[DD-r²SCANH] half-Heusler MgLiP (F-43m): lowest direct band-to-band transition energy minus band gap in DD-r2SCANH = 1.29 eV
[DD-r²SCANH] MgAl2O4 (R3m): lowest direct band-to-band transition energy minus band gap in DD-r2SCANH = 0.00 eV
[DD-r²SCANH with spin-orbit coupling] Ag3VO4 (I-42m): lowest direct band-to-band transition energy minus band gap in DD-r2SCANH = 0.33 eV
[DD-r²SCANH with spin-orbit coupling] Ga3In5Tl3AuCs8 (R3c): lowest direct band-to-band transition energy minus band gap in DD-r2SCANH = 0.04 eV
[DD-r²SCANH with spin-orbit coupling] ordered Hf0.25Zr0.75O2 (P-1): lowest direct band-to-band transition energy minus band gap in DD-r2SCANH = 0.06 eV
[DD-r²SCANH] (H3O)2KV3(HF)6F18 (R-3): lowest direct band-to-band transition energy minus band gap in DD-r2SCANH = 0.00 eV
[DD-r²SCANH] MgSiO3 (Pnma): lowest direct band-to-band transition energy minus band gap in DD-r2SCANH = 0.00 eV
[DD-r²SCANH with spin-orbit coupling] zinc aluminum sulfide ZnAl2S4 (I-4): lowest direct band-to-band transition energy minus band gap in DD-r2SCANH = 0.03 eV
[DD-r²SCANH with spin-orbit coupling] calcium tin sulfide Ca2SnS4 (I-42d): lowest direct band-to-band transition energy minus band gap in DD-r2SCANH = 0.00 eV
[DD-r²SCANH with spin-orbit coupling] NbVO5 (Pc): lowest direct band-to-band transition energy minus band gap in DD-r2SCANH = 0.04 eV
[DD-r²SCANH with spin-orbit coupling] calcium aluminum arsenide Ca3AlAs3 (Pnma): lowest direct band-to-band transition energy minus band gap in DD-r2SCANH = 0.00 eV
[DD-r²SCANH with spin-orbit coupling] CaZrB2O6 (R-3): lowest direct band-to-band transition energy minus band gap in DD-r2SCANH = 0.00 eV
[DD-r²SCANH with spin-orbit coupling] indium protactinium oxide InPaO4 (P2_12_12): lowest direct band-to-band transition energy minus band gap in DD-r2SCANH = 0.15 eV
[DD-r²SCANH with spin-orbit coupling] cesium copper telluride CsCuTe4 (P2_12_12_1): lowest direct band-to-band transition energy minus band gap in DD-r2SCANH = 0.07 eV
[DD-r²SCANH with spin-orbit coupling] InCdMgCuSe4 (I-4): lowest direct band-to-band transition energy minus band gap in DD-r2SCANH = 0.00 eV
[DD-r²SCANH] AlN (Pm-3n): lowest direct band-to-band transition energy minus band gap in DD-r2SCANH = 0.00 eV